DFT results

Compound	Space group	System	Theory	Remark	Result
hexagonal Pd₂Si	P6̄2m	migration of the O interstitial	PBEsol on rescaled r²SCAN geometries	not checked against measurements; reaching this path from the most stable site may cost more	migration barrier for diffusion along [001] (without zero-point energy) 1.00 eV; migration barrier for diffusion along [001] (with zero-point energy from r2SCAN) 1.01 eV
amorphous SiO2 with 4.1 OH per nm²	-	reaction C6H15OSi* + H* → C6H16OSi at a full inhibitor layer of butyl(dimethylamino)dimethylsilane (bound by SiMe2(nBu)(NMe2) + H* → SiC6H15* + C2H7N; 2.1 per nm²), 1.45 nm² cell	transition-state theory on r²SCAN+rVV10	this method missed its lab check on layers' densities and losses; one patch of a glass that a learned potential made; the slab has a lower form; with estimated vibrations	Arrhenius activation energy of desorption of the gaseous product (250 °C) 0.84 eV; log10 of the prefactor of desorption of the gaseous product in s⁻¹ (250 °C) 17.9; log10 of the rate constant of desorption of the gaseous product in s⁻¹ (250 °C) 9.9